DFT results

compound & case & method & ¹¹B quadrupolar coupling constant C_Q [MHz] & spin density integrated over the atom's Voronoi cell [electrons] \\
\hline
h-boron nitride & carbon-carbon pair (C_N–C_B), at the measured lattice, charge -1, spin 1/2, about C2v symmetry, nucleus: B with 3 N at 1.44 to 1.46 Å, 2.49 Å from the atom with the most spin, mean of 2 alike & r2SCAN on HSE06 geometries & 3.40 & 0.034 \\